Calculated properties

When Mo₂Sc₂MgBa₅O₁₅ (R3̄m) is calculated with DFT-HSE06, the magnetic moment is 0.0 μB/atom.
When Au₆NiLi (Pmmm) is calculated with DFT-r2SCAN, the volume is 16 Å³/atom.
We ran DFT-r2SCAN on CsIr3O6 (Cmcm) and found that its magnetic moment is 0.0 μB/atom.
When a (001)-oriented RhNiV surface (Imm2) is calculated with DFT-r2SCAN, the surface energy is 2.5 J/m2.
When epsilon-MoO₃ is calculated with r²SCAN+rVV10, the magnetic moment is 0.0 μB/atom.
When CoLuC (P4₂/mmc) is calculated with DFT-r2SCAN, the formation energy is -0.4 eV/atom.
When a (100)-oriented RuSrGe₃ surface (I4mm) is calculated with RPBE, the adsorption energy of H by RPBE is -0.22 eV.
When ZrAs₂ (I4/mcm) is calculated with DFT-r2SCAN, the magnetic moment is 0.0 μB/atom.